Formula; System; Theory; Remark; Result
N2(ads) on CH3-precovered Ru(0001) with a CH3 areal density of 5.9 × 10^14 cm⁻²; 1.02 nm² cell; rev-vdW-DF2; this method missed its lab check on clean surfaces; "chemisorption or physisorption energy (negative if bound) -0.92 eV; E_ads − E_ads(clean surface), positive if weaker -0.18 eV"
MoCl5(ads) on CO-precovered Mo(321) with a CO areal density of 7.2 × 10^14 cm⁻²; 1.11 nm² cell; r2SCAN+rVV10//rev-vdW-DF2; "the same calculation in rev-vdW-DF2 missed its lab check on clean surfaces; the layer rearranges into a higher form than its reference, and a lower one may exist; it may split as it lands"; chemisorption or physisorption energy (negative if bound) -4.55 eV
Ir(CH2CHCH2)3 on the (100) surface of iridium; -; rev-vdW-DF2; this method missed its lab check; "chemisorption or physisorption energy (negative if bound) -1.79 eV; energy of formation from Ir(s), CH4(g) and H2(g) 8.97 eV"